Calculated properties

According to r²SCAN-D4//PBE0-D3(BJ), the gas-phase reaction SiMe3Cl + H2O → SiMe3(OH) + HCl has a ΔH_298K for the reaction of 10.8 kJ mol⁻¹.